Computed values

Crystal & Space group & System & Functional & Remark & Result & expt. \\
\hline
KTaO$_3$ (potassium tantalate) & Pm-3m & - & SevenNet-l3i5 (machine-learned potential) & - & lowest Γ-point phonon frequency excluding acoustic modes (imaginary reported as negative) -59.66 cm^-1 & - \\
Ba2TaIrO6 & P4/mmm & +1.5% biaxial strain in the (001) plane & r2SCAN meta-GGA & - & atomic volume 13.9 Å³/atom & - \\
LaCu2Si2 & I4/mmm & - & r2SCAN meta-GGA & - & a-axis length 4.145 Å; unit-cell parameter c 9.908 Å; ρ 6.286 g/cm^3; average nearest-neighbor distance ⟨d$_{NN}$⟩ 2.576 Å; shortest La nearest-neighbour distance 3.173 Å; longest La–neighbour distance in the first coordination sphere 3.230 Å & a = 4.152, c = 9.932 Å (ThCr2Si2 type, powder, 300 K, X-ray diffraction) \\
IrRhAl$_2$ & P4/mmm & ε$_{biax}$ = +2% in the (001) plane, all other strains zero & r2SCAN meta-GGA & without LO-TO splitting & highest Γ-point phonon frequency 405 cm^-1 & - \\
zhangpeishanite (BaFCl) & - & - & DFT (PBEsol) & without LO-TO splitting & highest Γ-point phonon frequency 284 cm^-1 & - \\
Mg$_2$OsH$_6$ & Fm-3m & (111) biaxial strain, ε = +1% & SevenNet-0 (machine-learned potential) & - & strain-induced change in total energy 0.631 meV/atom; average in-plane stress (σ$_{xx}$ + σ$_{yy}$)/2 (tensile > 0) 1.184 GPa & - \\
SnMgS$_2$ & P4mm & - & rev-vdW-DF2 & - & lowest Γ-point phonon frequency excluding acoustic modes (imaginary reported as negative) 68.06 cm^-1 & - \\
GeSiO4 & Cmmm & -1.5% uniaxial strain along [100] & GW (G₀W₀@PBE) & - & calculated band gap E$_g$ 5.65 eV & - \\
BiTaC2 & P3m1 & - & DFT-LDA & - & density of states within about 0.4 eV of the Fermi energy 0.339 states/eV per atom & - \\
ScGe$_2$InTe$_5$ & P3m1 & - & DFT-LDA & doubtful & density of states within about 0.2 eV of the Fermi energy 0.171 states/eV per atom & - \\
Sb$_4$Se$_3$Te$_3$ & P2/m & - & PET-OMAD-S+D3(BJ) (machine-learned potential) & - & formation energy per atom -0.18 eV/atom & - \\
SnMoSe$_3$Te & P3m1 & - & vdW-DF-cx & - & density of states at the Fermi level 0.323 states/eV per atom & - \\